{"compound": "CsAuSe2", "space_group": "P4/mbm, No. 127", "method": "r²SCAN with spin-orbit coupling", "spin splitting at the valence edge in r2SCAN [meV]": 0.000, "Rashba coefficient of the valence edge in r2SCAN [eV Å]": 0.00, "spin splitting at the conduction edge in r2SCAN [meV]": 0.000, "Rashba coefficient of the conduction edge in r2SCAN [eV Å]": 0.00, "valley splitting of the valence edge in r2SCAN [meV]": 0.000}